{"compound": "calcium ruthenium oxide CaRuO4", "space_group": "I41/a, tetragonal", "system": "+0.5% equibiaxial strain in (001)", "method": "HSE06", "frequency of the lowest Γ-point optical mode (negative values denote imaginary frequencies) [cm-1]": 93.53}